| Formula | Space group | System | Method | Remark | Result |
|---|---|---|---|---|---|
| hydroxylated α-cristobalite SiO2(101) (single silanols, 4.9 OH/nm²) | - | surface O atom (bonded to H and Si, and to Hf of the adsorbate; level with the adsorbate-free surface's top heavy atom) beside the adsorbed product of the step O-HfCl2(OH)* + H2O → O-HfCl(OH)2* + HCl (earlier: HfCl4 binds at O-H and loses Cl as HCl, then H2O replaces the grafted group's Cl with OH, releasing HCl), coverage 0.61 per nm² | r2SCAN on r2SCAN+rVV10 geometries | the product may have lower forms | ground-state Bader charge of O -1.45 e; final-state Bader charge of O, including the core-hole charge -0.87 e |
| α-Al2O3 | R-3c | F on O's site next to Zn on Al's site, charge 0 | r2SCAN | - | q_Bader(O) averaged over 3 atoms 2.1 Å from the defect center -1.60 e; Bader charge of one O atom 2.2 Å from the defect center -1.63 e; Bader charge of one Al atom 2.2 Å from the defect center 2.53 e; Bader charge of one Al atom 2.3 Å from the defect center 2.52 e; Bader charge of one O atom 2.7 Å from the defect center -1.68 e; Bader charge of one Al atom 2.8 Å from the defect center 2.53 e |
| bixbyite In2O3 | Ia-3, #206 | Li_In center, charge -2, on the In site with 6 O at 2.13 to 2.23 Å, atom: O with 1 Li at 2.06 Å and 3 In at 2.13 to 2.17 Å, 2.1 Å from the defect | r2SCAN | - | ground-state Bader charge of O -1.29 e; Δq_Bader(O) relative to the pristine bulk 0.00 e |
| InGaZnO4 | P2/m, #10 | N_O center, Ga and Zn ordered in rows, charge -1, on the O site with 2 Ga at 1.90 Å and 2 Zn at 1.99 to 2.34 Å, atom: O with 2 Ga at 1.83 to 2.35 Å and 2 Zn at 1.93 to 2.01 Å, 2.8 Å from the defect | r2SCAN | - | ground-state Bader charge of O -1.32 e; Δq_Bader(O) relative to the pristine bulk -0.02 e |
| hydroxylated monoclinic ZrO2(-111), with 4.5 bridging OH per nm² | - | surface O atom (bonded to Zr, and to Zr of the adsorbate; 0.3 Å above the adsorbate-free surface's top heavy atom) beside the adsorbed product of the step (O)2Zr(C5H5)(NMe2)* + H2O → (O)2Zr(C5H5)(OH)* + HNMe2 (earlier: ZrCp(NMe2)3 binds at O-H and loses NMe2 as HNMe2, then the grafted group loses NMe2 as HNMe2 to another O-H), coverage 0.75 per nm² | r2SCAN on r2SCAN+rVV10 geometries | the product may have lower forms | ground-state Bader charge of O -1.22 e; final-state Bader charge of O, including the core-hole charge -0.76 e |
| OH-terminated amorphous HfO2 (6.7 OH nm⁻²) | - | surface O atom (bonded to H and Hf, and to Sn of the adsorbate; donating an H bond to O; 1.7 Å below the adsorbate-free surface's top heavy atom; one of 2 alike) beside reacted Sn(NMe2)4 (turned into C8H25N4Sn (with H from the slab, on Hf and O)), coverage 0.84 per nm² | r2SCAN on r2SCAN+rVV10 geometries | one small patch, and a learned potential made the glass; other products may be lower | ground-state Bader charge of O -1.34 e; final-state Bader charge of O, including the core-hole charge -1.01 e; range of initial-state O 1s core-level shifts among like atoms (max − min) 0.06 eV |
| beta-Ga2O3 | C2/m | C on O's site next to N on O's site, charge +1, on the O site with 3 Ga at 1.84 to 1.94 Å | r2SCAN | - | q_Bader(O) averaged over 2 atoms 3.2 Å from the defect center -1.29 e; q_Bader(Ga) averaged over 2 atoms 3.5 Å from the defect center 1.95 e; Bader charge of one O atom 3.6 Å from the defect center -1.30 e; Bader charge of one O atom 3.7 Å from the defect center -1.30 e; q_Bader(O) averaged over 2 atoms 4.3 Å from the defect center -1.29 e; q_Bader(O) averaged over 2 atoms 5.3 Å from the defect center -1.31 e |
| HfZrO4 | Pc | Al on Hf's site next to Al on Zr's site, polar orthorhombic phase, Hf and Zr in alternate (001) planes, charge -2 | r2SCAN | - | Bader charge of one O atom 1.4 Å from the defect center -1.38 e; Bader charge of one O atom 1.7 Å from the defect center -1.42 e; Bader charge of one O atom 2.2 Å from the defect center -1.41 e; Bader charge of one O atom 2.4 Å from the defect center -1.43 e; Bader charge of one O atom 2.6 Å from the defect center -1.43 e; Bader charge of one O atom 2.7 Å from the defect center -1.43 e |
| HfSiO4 | I41/amd | Si on Hf's site, charge -2, atom: O with 1 Si at 1.59 Å and 1 Hf at 2.06 Å, 2.6 Å from the defect | r2SCAN | - | ground-state Bader charge of O -1.47 e; Δq_Bader(O) relative to the pristine bulk 0.01 e |
| uncovered (0001) face of ruthenium | - | O atom (in C9H10O3Ru; bonded to C) of reacted tricarbonyl(2,3-dimethylbutadiene)ruthenium (split into C8H10O2Ru (on Ru) and CO (on Ru)), coverage 0.99 per nm² | r2SCAN on r2SCAN+rVV10 geometries | other products may be lower | ground-state Bader charge of O -1.14 e |